Simulation summary

r2SCAN predicts that a 2D slab of Br1 Cl1 In2 (+3% biaxial strain in its plane) has an average nearest-neighbor distance ⟨d_NN⟩ of 2.836 Å, a thickness excluding van der Waals radii of 3.391 Å, a shortest bond length from Cl to its first coordination sphere of 2.789 Å and a maximum first-shell bond length around chlorine of 3.304 Å.

PBE predicts that O2 Ti1 (Pnma) (+2% biaxial strain in the (010) plane, other dimensions held) has an average nearest-neighbor distance ⟨d_NN⟩ of 1.871 Å, a shortest bond length from Ti to its first coordination sphere of 1.826 Å and a maximum first-shell bond length around titanium of 2.035 Å.

PBEsol gives RuCuAl4 (P4/mmm) (+4.5% shear strain between [100] and [001]) an average nearest-neighbor distance ⟨d_NN⟩ of 2.484 Å, a shortest bond length from Ru to its first coordination sphere of 2.480 Å and a maximum first-shell bond length around ruthenium of 2.699 Å.

LDA gives a 2D slab of S1 Se1 Ti1 (on the lattice of HfSSe) an average nearest-neighbor distance ⟨d_NN⟩ of 2.472 Å, a thickness excluding van der Waals radii of 2.732 Å and a mean distance d_avg of the 6 nearest atoms from the Ti site of 2.501 Å.

PBEsol gives La7 Ni3 (P6_3mc) (+4.5% shear strain between [11-20] and [0001]) an average nearest-neighbor distance ⟨d_NN⟩ of 2.796 Å, a shortest bond length from La to its first coordination sphere of 2.747 Å and a maximum first-shell bond length around lanthanum of 3.111 Å.

PBEsol gives Ga1 N2 W1 (P6_3/mmc) (on the lattice of FeWN2) an average nearest-neighbor distance ⟨d_NN⟩ of 2.103 Å and a mean distance d_avg of the 6 nearest atoms from the Ga site of 2.094 Å.

PBE predicts that chalcopyrite MgSiP2 (I-42d) (+3% biaxial strain in the (001) plane, other dimensions held) has an average nearest-neighbor distance ⟨d_NN⟩ of 2.382 Å, a shortest bond length from Si to its first coordination sphere of 2.302 Å and a maximum first-shell bond length around silicon of 2.302 Å.

PBEsol gives Hf3Co3Ge2Si (P-6) (on the lattice of Ti3Co3Ge2Si) an average nearest-neighbor distance ⟨d_NN⟩ of 2.409 Å and a mean distance d_avg of the 15 nearest atoms from the Hf site of 2.832 Å.

PBEsol predicts that a 2D slab of Hf1 Se8 Sn2 Zr1 (+2.4% uniaxial strain along a shortest lattice vector, other dimensions held) has an average nearest-neighbor distance ⟨d_NN⟩ of 2.688 Å, a thickness excluding van der Waals radii of 3.140 Å, a shortest bond length from Hf to its first coordination sphere of 2.670 Å and a maximum first-shell bond length around hafnium of 2.693 Å.

r2SCAN gives W3Ge2Si4 (Cm) (+2.25% biaxial strain in the (001) plane, other dimensions held) an average nearest-neighbor distance ⟨d_NN⟩ of 2.634 Å, a shortest bond length from Ge to its first coordination sphere of 2.628 Å and a maximum first-shell bond length around germanium of 2.747 Å.

PBEsol gives O8 Si3 Ti1 (Cmmm) (-2.4% biaxial strain in the (100) plane, other dimensions held) an average nearest-neighbor distance ⟨d_NN⟩ of 1.768 Å, a shortest bond length from Ti to its first coordination sphere of 1.885 Å and a maximum first-shell bond length around titanium of 1.894 Å.

PBEsol predicts that Ge2 Hf1 Ni2 Pd1 (P4mm) (+1.2% shear strain between [100] and [001]) has an average nearest-neighbor distance ⟨d_NN⟩ of 2.447 Å, a shortest bond length from Pd to its first coordination sphere of 2.539 Å and a maximum first-shell bond length around palladium of 2.884 Å.